hydroxylated α-quartz SiO2(0001) (9.7 geminal silanols/nm²), etch step (*O)2SiF2 + COF2(g) → (*O)SiF3 + *OCOF (COF2 breaking the Si-O back bond), supercell cross-section 1.44 nm²; transition-state theory on r²SCAN+rVV10 (remark: this method missed its lab check on barriers); log10 of the rate of crossing the barrier in s⁻¹ (from the gas at 1 Torr, per free site, 25 °C) -36.5; log10 of the rate of crossing the barrier in s⁻¹ (from the gas at 1 Torr, per free site, 250 °C) -21.0; log10 of the rate of crossing the barrier in s⁻¹ (from the gas at 1 Torr, per free site, 600 °C) -12.6; log10 of the rate constant of crossing the barrier in s⁻¹ (from the adsorbed state, 25 °C) -32.2; log10 of the rate constant of crossing the barrier in s⁻¹ (from the adsorbed state, 250 °C) -14.0; log10 of the rate constant of crossing the barrier in s⁻¹ (from the adsorbed state, 600 °C) -4.4